First-principles data

Within optB88-vdW//rev-vdW-DF2, MoOI₂(ads) → MoOI(ads) + I(ads) on the Mo(110) surface (remark: this method puts whole depositions too far uphill) is found to have a surface reaction energy ΔE, each adsorbate in its own cell of -0.47 eV.
Within r2SCAN+rVV10//rev-vdW-DF2, SiHN(C(CH₃)(NCH₃))(CH₃)* → Me-amd* + SiH* on the Ru(101̄5) surface (Me-amd: N,N'-dimethylacetamidinate) (remark: not checked against measurements) is found to have a surface reaction energy ΔE, each adsorbate in its own cell of -0.73 eV.